Within r2SCAN meta-GGA, the (100) Heusler Ru$_2$MnGa surface [Fm$\bar{3}$m] (top layer MnGa, then 2 Ru) is found to have a work function of 3.40 eV.

the (001) Mn$_2$Ni$_3$Pt$_3$ surface [Pmmm] (top layer NiPt, then MnPt) was studied in r2SCAN meta-GGA, where its work function equals 5.05 eV.

The (0001) surface of ScZr2N3 [P-3m1] (ending in half a plane of Sc over N) was studied in r2SCAN meta-GGA, where its work function equals 3.51 eV.

Within r2SCAN meta-GGA, a (101) slab of tetragonal Ag2SmSi2 [No. 139] (outermost layer a half layer of Sm, subsurface Ag) is found to have a work function of 2.75 eV.

Within r2SCAN meta-GGA, the (100) surface of C15 LaNi2 [Fd-3m] (ending in half a plane of La over 2 Ni) is found to have a work function of 2.83 eV.

Within r2SCAN+rVV10, the (101) ZnSnBi$_2$ surface [I$\bar{4}$2d] (top layer a half-occupied layer of Zn, then Bi) is found to have a work function of 3.99 eV.

Within r2SCAN meta-GGA, the (101) surface of Ba2Rh3IrGe4 [P-4m2] (ending in half a plane of Ba over RhIr) is found to have a work function of 2.64 eV.

Within r2SCAN meta-GGA, the (0001) Mg$_2$NiCu$_3$ surface [R$\bar{3}$m] (top layer Mg, then Ni) is found to have a work function of 3.90 eV.

the (010) Y$_3$Mg$_5$ surface [Cmmm] (top layer Y, then 2 Mg) was studied in r2SCAN meta-GGA, where its work function equals 3.50 eV.

the (100) C15b CaMgNi$_4$ surface (top layer a half-occupied layer of Ni, then Ca) was studied in r2SCAN meta-GGA, where its work function equals 3.18 eV.

the (001) Bi$_2$NiO$_6$ surface [P4$_2$/mnm] (top layer BiO$_2$, then BiO$_2$) was studied in r2SCAN meta-GGA, where its work function equals 5.91 eV.

Within r2SCAN meta-GGA, the (001) Mg$_3$Pd$_4$Ga surface [I4/mmm] (top layer a half-occupied layer of Mg, then 2 Pd) is found to have a work function of 2.99 eV.